First-principles data

Formula & Symmetry & Case & Method & Result \\
\hline
Pd-In compound PdIn & No. 221 & ε_biax = +1% in the (001) plane & PET-MAD-S 1.6 (machine-learned potential) & wavenumber of the lowest-lying optical phonon at the Brillouin zone centre (negative if imaginary) 129.1 1/cm \\
zirconium titanium nitride (ZrTi4N5) & No. 166 & ε_biax = +0.8% in the (10-10) plane & LAK & average volume per atom 10.4 Å³ per atom \\